Relaxed structures from a DFT study of gaseous Ru(PF3)5; name: pentakis(trifluorophosphine)ruthenium

They can include metastable forms and fragments. An ion may have rearranged or come apart. Learned potentials proposed many of the starting structures.

The neutral form of Ru(PF3)5 (15 F, 5 P and 1 Ru atoms, singlet), relaxed in ωB97X-D3(BJ):
21
pbc="F F F"
Ru -0.002 -0.003 0
F 3.007 0.742 -1.014
P 1.947 1.046 0.082
F 2.847 0.86 1.335
F 1.969 2.599 0.007
F -2.237 -2.011 -1.275
P -1.953 -1.052 -0.084
F -3.255 -0.206 -0.149
F -2.347 -2.001 1.082
F 0.342 -3.25 -0.08
P 1.04 -1.891 -0.43
F 2.428 -2.17 0.242
F 1.464 -2.261 -1.891
F 0.437 1.87 -2.641
P -0.637 1.306 -1.649
F -1.661 0.765 -2.705
F -1.359 2.665 -1.361
F 0.102 -0.289 3.277
P -0.401 0.588 2.082
F -1.883 0.739 2.566
F 0.152 1.956 2.609

The cation of Ru(PF3)5 (15 F, 5 P and 1 Ru atoms, charge +1, doublet), relaxed in ωB97X-D3(BJ):
21
pbc="F F F"
Ru 0.081 -0.186 0.231
F 3.029 0.916 -0.687
P 2.157 0.676 0.558
F 3.119 -0.146 1.435
F 2.246 2.058 1.24
F -2.1 -2.359 -0.885
P -1.907 -1.273 0.193
F -3.164 -0.413 -0.046
F -2.318 -2.043 1.461
F 0.771 -3.3 -0.454
P 0.985 -1.873 -0.995
F 2.514 -1.874 -1.207
F 0.497 -2.04 -2.445
F 0.626 2.053 -2.077
P -0.468 1.152 -1.46
F -1.037 0.493 -2.737
F -1.568 2.205 -1.191
F 0.045 1.101 3.231
P -0.693 1.171 1.88
F -2.156 0.995 2.338
F -0.659 2.688 1.616

The anion of Ru(PF3)5 (15 F, 5 P and 1 Ru atoms, charge -1, doublet), relaxed in ωB97X-D3(BJ):
21
pbc="F F F"
Ru 0.14 0.04 0.062
F 3.017 0.935 -1.186
P 2.047 1.062 0.054
F 3.147 0.773 1.151
F 2.122 2.636 0.159
F -2.079 -1.893 -1.382
P -2.118 -1.208 0.047
F -3.151 -0.046 -0.275
F -3.31 -2.212 0.572
F 0.337 -3.27 -0.025
P 1.055 -1.893 -0.361
F 2.451 -2.269 0.297
F 1.496 -2.313 -1.827
F 0.308 2.134 -2.42
P -0.678 1.232 -1.559
F -1.437 0.614 -2.804
F -1.736 2.386 -1.309
F 0.634 0.193 3.327
P -0.293 0.639 2.116
F -1.666 0.287 2.835
F -0.286 2.173 2.526
